Calculated properties

compound, system, method, remark, result
amorphous SiO2 with 4.1 OH per nm², "reaction [C2H3O2]* + Hf(OiPr)4 → OiPr* + [C2H3O2]Hf(OiPr)3 (Hf(OiPr)4 = tetraisopropoxohafnium) at a full inhibitor layer of acetic acid (bound by AcOH + OH* → C2H3O2* + H2O; 3.4 per nm²), 1.45 nm² cell, gas at 10 Pa", transition-state theory on ωB97M-V//r²SCAN+rVV10, not checked against measurements; an unconfirmed saddle; one patch of a glass that a learned potential made; the slab has a lower form; with estimated vibrations, "log10 k_fwd (k_fwd in s⁻¹, adsorbed reactant) at 250 °C 5.5"
amorphous Si3N4 surface with 4.3 NH2 nm⁻² and 4.3 NH nm⁻², "reaction Mo(CO)6 → MoC6O6(NH2)* (in which the surface's Si-N bond parts, with what it took from the surface in brackets) at a full inhibitor layer of 2,2,6,6-tetramethyl-3,5-heptanedione (enol) (bound by Hthd + NH2* → C11H19O2* + NH3; 1.7 per nm²), less one molecule per cell,, 1.16 nm² supercell, gas pressure 10 Pa", transition-state theory on HSE06-D3(BJ)//r²SCAN+rVV10, not checked against measurements; its edge-sharing tetrahedra may be unusually reactive; one patch of a glass that a learned potential made; the reference layer relaxed to a lower form; the slab has a lower form; with estimated vibrations, "log10 k_fwd (k_fwd in s⁻¹, adsorbed reactant) at 250 °C -3.1"
amorphous Al2O3 with 7.2 OH/nm², "reaction O-[C4H12NSi]* + MoO2Cl2 → O-MoOCl2(O[C4H12NSi])* at a full inhibitor layer of bis(dimethylamino)dimethylsilane (bound by SiMe2(NMe2)2 + H* → SiC4H12N* + C2H7N; 1.8 per nm²), less one molecule per cell,, 1.11 nm² supercell, gas pressure 10 Pa", transition-state theory on optB88-vdW//r²SCAN+rVV10, not checked against measurements; an unconfirmed saddle; one patch of a glass that a learned potential made; other bonds change too; the slab has a lower form; with estimated vibrations, "log10 k_fwd (k_fwd in s⁻¹, adsorbed reactant) at 400 °C 5.0"